Computed values

| crystal | symmetry | case | functional | CBM depth below vacuum [eV] |
|---|---|---|---|---|
| monoclinic SrTeF6 (100) surface | No. 12 | 13.4 Å thick | r²SCAN | 2.30 |
| monoclinic SbSe2 | No. 12 | nanosheet, thickness 1 layer | HSE12 | 3.71 |
| cubic BiHgBaNa (110) surface | No. 216 | 11.3 Å thick | r²SCAN | 2.34 |
| Ge8Se3STe4 | - | nanosheet | DFT-LDA | 3.79 |
| monoclinic Sc4GeO8 (110) surface | No. 12 | 8.9 Å thick | HISS | 1.35 |
| rhombohedral AlIrF6 (10-10) surface | No. 148 | 4.3 Å thick | HISS | 5.26 |
| orthorhombic Al4GaPAs4 (100) surface | No. 44 | 8.0 Å thick | HSE12s+SOC | 4.04 |
| GeSi8C | R3m | (11-20) surface, 3.7 Å film | GGA-PBEsol | 4.57 |